Calculated properties

TaSi3C4 (space group P3m1), B substituting for C (site 3 of 4), 1 in 16 by PET-OMAD-S (machine-learned potential) -> substitutional energy 0.97 eV
NbRhPt₃ (space group Cmcm) by GGA-PBEsol -> average volume per atom 15.0 Å³/atom
Bi2SO6 (space group C2/c) by MACE-MPA-0 (machine-learned potential) -> lowest Γ-point phonon frequency excluding acoustic modes (imaginary reported as negative) 55.85 cm-1
CdSiN2 (space group Pna21), (010) surface, 16.7 Å film by HISS (remark: doubtful: it includes the strain energy of another functional's geometry) -> specific surface energy 1.96 J m-2
SrCuBiS₃ (space group Cmcm), neutral S-site vacancy (6-fold site), 36-site supercell, all Δμ = 0 relative to the elemental phases by HSE (remark: doubtful: it includes the strain energy of another functional's geometry) -> formation energy E_f 2.68 eV
BaSn₃ (space group P6₃/mmc), (0001)-oriented surface, slab thickness = 10.8 Å by r²SCAN (remark: doubtful) -> E_vac − E_F 3.78 eV
Ba₃Ti₃PO₈ (space group P1), far configuration by r²SCAN -> unit-cell edge length a 5.612 Å, lattice constant b 6.517 Å, unit-cell parameter c 14.84 Å, shortest P–P distance 5.406 Å
Cu₂Al (space group Cmcm), (001)-oriented surface, slab thickness = 6.4 Å by LDA -> density of states N(E) averaged over approximately E_F ± 0.2 eV 0.391 states/eV per atom